Computed values

crystal & symmetry & case & method & remark & result \\
\hline
copper indium selenide & R3m & with the lattice vectors of CuInS2 & TM & - & electronic DOS in a window of about ±0.2 eV centered on the Fermi energy 0.048 states/eV per atom \\
TiAu2 & I4/mmm & ε_biax = +2.4% in the (100) plane, all other strains zero & mBEEF & - & electronic DOS in a window of about ±0.2 eV centered on the Fermi energy 0.485 states/eV per atom; average v_F 3.351 10⁵ m/s; spin polarisation near the Fermi level 44.89 %; largest on-site spin moment 0.551 Bohr magnetons \\
AlZnSn & P63mc & - & MS1 & - & electronic DOS in a window of about ±0.2 eV centered on the Fermi energy 0.335 states/eV per atom \\
Zr2Ir & I4/mcm & +1.5% shear deformation between [100] and [001] & OFR2 & - & electronic DOS in a window of about ±0.2 eV centered on the Fermi energy 1.125 states/eV per atom; strain energy 0.517 meV atom⁻¹; shear stress component 0.550 GPa \\
Ni3Zn & Pm-3m & with the lattice vectors of Ni3Al & GGA-PBEsol & - & electronic DOS in a window of about ±0.2 eV centered on the Fermi energy 1.045 states/eV per atom; average v_F 2.454 10⁵ m/s; spin polarisation near the Fermi level -40.05 %; largest on-site spin moment 0.435 Bohr magnetons \\
AlB2-type hafnium diboride & - & [11-20] axis strained uniaxially by -3% & r²SCAN & - & electronic DOS in a window of about ±0.2 eV centered on the Fermi energy 0.088 states/eV per atom; strain energy 17.34 meV atom⁻¹; stress along the uniaxial loading direction (positive for tension) -19.21 GPa \\
ScRuCo2C & P4/mmm & +1% (001) biaxial strain & TASK & - & electronic DOS in a window of about ±0.2 eV centered on the Fermi energy 0.380 states/eV per atom; spin polarisation near the Fermi level -16.61 %; largest on-site spin moment 1.108 Bohr magnetons \\
Mg2ScPd3 & P4/mmm & [110] axis strained uniaxially by +1.5% & AM05 & - & electronic DOS in a window of about ±0.2 eV centered on the Fermi energy 0.449 states/eV per atom; strain energy 1.245 meV atom⁻¹; stress along the uniaxial loading direction (positive for tension) 1.153 GPa \\
Pt4Cu & I4/m & - & LDA (VWN) & - & electronic DOS in a window of about ±0.2 eV centered on the Fermi energy 1.285 states/eV per atom \\
MgScZr & P4/nmm & - & optB88-vdW & - & electronic DOS in a window of about ±0.2 eV centered on the Fermi energy 0.905 states/eV per atom \\
Ta4Ti3 & P6/mmm & - & DFT-LDA & doubtful: it relaxed to a cell whose proportions differ from the given one's by over 8% & electronic DOS in a window of about ±0.2 eV centered on the Fermi energy 1.257 states/eV per atom \\
RuAl3 & Pmmn & with the lattice vectors of AgAl3 & OFR2 & - & electronic DOS in a window of about ±0.2 eV centered on the Fermi energy 0.629 states/eV per atom \\
InZrCu4 & F-43m & - & vdW-DF2 & - & electronic DOS in a window of about ±0.2 eV centered on the Fermi energy 0.650 states/eV per atom \\
Hf2GaSb3 & P-4m2 & at 6 GPa & HISS & - & electronic DOS in a window of about ±0.2 eV centered on the Fermi energy 0.246 states/eV per atom \\
LaAgSb & P-6m2 & - & revTPSS & - & electronic DOS in a window of about ±0.2 eV centered on the Fermi energy 0.772 states/eV per atom; average v_F 3.403 10⁵ m/s \\
V4LiCuC2 & P-6m2 & with the lattice vectors of V4AuCuC2 & r²SCAN & doubtful: the average over energy may be far from the value at the Fermi level itself, and can even change the other way & electronic DOS in a window of about ±0.2 eV centered on the Fermi energy 0.763 states/eV per atom \\